B1 magnesium sulfide, Zn substituting for Mg (Zn_Mg) / r²SCAN with HSE06 band edges / (+/0) donor level above the valence band: 0.16 eV / (+/0) donor level below the conduction band: 3.65 eV
monoclinic CdCu2GeS3Te [Cm], Al substituting for Ge (Al_Ge), in the growth limit that most favours this defect / r²SCAN with HSE06 band edges / charge-state 0 formation energy (E_F at the VB maximum): 1.16 eV / charge-state -1 formation energy (E_F at the VB maximum): 1.21 eV
NixPt1−xSi (x = 0.25) [Pnma], random substitutional alloy / r2SCAN / mixing enthalpy: 5.3 meV/atom / symmetric Margules parameter W: 0.056 eV per shared site / ρ: 10.96 g cm⁻³ / relative excess volume V^E/V_Vegard: 0.6 %
orthorhombic GeMgN4Sr3 [Pnna], neutral Mg vacancy (V_Mg), Mg-rich regime / r2SCAN / formation energy without structural relaxation: 5.68 eV / change in total magnetic moment: 2 μB
rhombohedral C4Hf3Ta [R-3m], (01-18) facet, C4Hf3Ta termination above C4Hf3Ta / r2SCAN / E_surf: 1.76 J m-2
AgIn2SbTe2 [Cmc21], In vacancy, in the growth that favours it most / r²SCAN+rVV10 with HSE06 band edges (remark: further charges may be stable) / charge-state +1 formation energy (E_F at the VB maximum): 1.62 eV / charge-state 0 formation energy (E_F at the VB maximum): 1.03 eV / charge-state -1 formation energy (E_F at the VB maximum): 1.10 eV / charge-state -2 formation energy (E_F at the VB maximum): 1.36 eV / charge-state -3 formation energy (E_F at the VB maximum): 2.12 eV
Si2SeS3 [Cm], Ni on Si's site, in the growth that favours it most / r²SCAN+rVV10 with HSE06 band edges / charge-state +1 formation energy (E_F at the VB maximum): 2.30 eV / charge-state 0 formation energy (E_F at the VB maximum): 2.45 eV / charge-state -1 formation energy (E_F at the VB maximum): 3.94 eV / charge-state -2 formation energy (E_F at the VB maximum): 6.63 eV
cubic Ca6NbO8 [Fm-3m], (110) facet, a half-occupied layer of Ca termination above 2 O / r2SCAN / half the trace of the surface stress tensor (tensile positive): 0.1 N/m
cubic Ir2S4Zn [Fd-3m], (110) facet, ZnIrS2 termination above S / r2SCAN / work function Φ: 5.19 eV
TlGeS2 [Pnma], Ge vacancy, site 4c at 0.41 0.25 0.04 / r²SCAN+rVV10 with HSE06 band edges (remark: further charges may be stable) / (2+/2−) transition level above the valence band: 0.51 eV / (2+/2−) transition level below the conduction band: 1.60 eV
AuCu3-type In3Sc [Pm-3m], (110) facet, a half-occupied layer of In termination above ScIn / r2SCAN / displacement of surface indium atoms away from the middle of the slab: -0.10 Å
hexagonal chromium dinitride [P6_3/mmc], (10-10) facet, Cr termination above 4 N, from the bulk band edges / r2SCAN / E_vac − E_VBM: 4.26 eV
orthorhombic Br6SrTh [Pmma], Y substituting for Th (Y_Th), in the growth limit that most favours this defect / r²SCAN+rVV10 with HSE06 band edges (remark: further charges may be stable) / formation energy for E_F in the middle of the band gap: 0.43 eV
BaSn2O3 [C2/c], Sb on Sn's site / r²SCAN with HSE06 band edges (remark: further charges may be stable) / (+/0) donor level above the valence band: 1.20 eV / (+/0) donor level below the conduction band: 0.53 eV
monoclinic K2NaO3Tl [P2_1/c], (001) facet, O termination above 2 K, from the bulk band edges / HSE06 / E_vac − E_VBM: 5.44 eV
monazite-type strontium chromate, (001) facet, O termination above 2 O / r2SCAN / E_surf: 0.38 J m-2
Y6In2N [Fm-3m], (110) surface, ending in 2 Y over Y2In2N / r2SCAN / half the trace of the surface stress tensor (tensile positive): 1.0 N/m
hexagonal BaRh [P6_3/mmc] / r²SCAN+rVV10 / volume per atom: 35.2 Å³/atom
tetragonal zirconia [P4_2/nmc], vanadium substituting for Zr / DD-RSH-CAM / zero-phonon line for electron capture in charge state 0: 3.68 eV / d_FC (electron capture, initial charge state 0): 1.53 eV / average vibrational quantum for electron capture by a centre of charge 0: 76 meV / lower bound on the HR factor for electron capture at charge 0: 20.0 / classical electron capture barrier for charge state 0: 0.76 eV / photoluminescence peak energy for radiative recombination of a conduction-band electron with the defect in charge state 0: 2.16 eV
tetragonal Ga2O6Sr3 [I4/mmm] / r2SCAN / theoretical direct band gap: 2.54 eV
orthorhombic rubidium tetracyanoplatinate [Imma], (101) facet, N termination above C, from the bulk band edges / HSE06 / E_vac − E_VBM: 6.87 eV
antiperovskite Fe3NPt, (110) facet, a half-occupied layer of Fe termination above FePtN / r2SCAN / E_surf: 2.01 J m-2
cubic SrMoO3 [Pm-3m], (210) surface, ending in MoO1.5 (out of MoO2) over SrO / r2SCAN / work function Φ: 3.24 eV
rutile (titanium dioxide), Ag substituting for Ti (Ag_Ti) / r²SCAN with HSE06 band edges / E_ZPL (hole capture, initial charge -3): 1.86 eV / relaxation energy for hole capture in charge state -3: 0.63 eV / average phonon energy ⟨ħω⟩ for hole trapping at a defect of charge -3: 75 meV / Huang–Rhys factor (lower bound) for hole capture in the -3 charge state: 8.5 / classical hole capture barrier (q = -3): 0.59 eV / PL band maximum ħω_max for radiative capture of a VBM hole in charge state -3: 1.22 eV